Calculated properties

1. Ta3VN4O4 (space group No. 8): r²SCAN energy of formation -2.0 eV/atom
2. Ge3Si (space group No. 187), +1% strain applied along the [0001] axis: GGA-PBEsol lowest optical phonon at the zone centre (negative if imaginary) 49.88 cm⁻¹
3. CoNiCuAl (space group P4mm), on the lattice of IrNiCuAl: GGA-PBE net moment 0.4 μB/atom
4. CdHgTe2 (space group P-6m2), started as Amm2: GGA-PBEsol (remark: doubtful) density of states within about 0.2 eV of the Fermi level 0.258 states/eV per atom
5. MnP-type PdSn, (100)-plane biaxial strain: -2%: GGA-PBEsol (remark: doubtful) energy relative to the unstrained cell 6.016 meV/atom
6. SnSiO4 (space group No. 216): AM05 (remark: doubtful) hole mass (harmonic mean over directions) 2.218 m_e
7. MoSeTe, sheet: GGA-PBE (remark: doubtful) ionization energy 4.1 eV
8. WVC2 (space group No. 25): PET-MAD-S 1.6 (machine-learned potential) lowest optical phonon at the zone centre (negative if imaginary) 227.4 cm⁻¹
9. PbCaHf2O6 (space group No. 121): HSE06@PBE calculated smallest direct gap 4.836 eV
10. In2BAlN4 (space group I-4), -1% biaxial strain in the (001) plane: GGA-PBEsol lattice constant a 4.519 Å, lattice constant c 8.639 Å, density 6.090 g/cm³, mean distance to the nearest neighbour 1.778 Å, shortest distance from In to its first shell of neighbours 2.141 Å, longest distance from In to its first shell of neighbours 2.177 Å
11. Cu3Au-type PaIr3, +2.4% (001) biaxial strain, out-of-plane dimension fixed: r²SCAN+SOC density of states within about 0.2 eV of the Fermi level 0.463 states/eV per atom, mean Fermi velocity 5.868 10⁵ m/s, energy relative to the unstrained cell 35.19 meV/atom, mean in-plane stress, positive in tension 13.16 GPa
12. defect chalcopyrite CdAl2Te4 (space group I-4), +3% biaxial strain in the (001) plane: LDA hole mass (harmonic mean over directions) 0.281 m_e, energy relative to the unstrained cell 6.026 meV/atom, mean in-plane stress, positive in tension 1.030 GPa
13. HfZr3O8 (space group No. 47): r²SCAN energy of formation -3.8 eV/atom
14. HfP2S6 (space group No. 43): HSE calculated smallest direct gap 3.340 eV
15. SnSi4C5 (space group No. 160), (11-20)-plane biaxial strain: +1.2%: PET-OMAD-S+D3(BJ) (machine-learned potential) volume 11 Å³/atom
16. Sc3InO6 (space group No. 146), -3.6% strain applied along the [0001] axis: GGA-PBE calculated smallest direct gap 3.650 eV